Simulation summary

Formula  Symmetry  Method  Orientationally averaged effective hole mass (harmonic average) [m_0]
NbO$_8$TaY$_2$  C2  GGA-PBE  1.859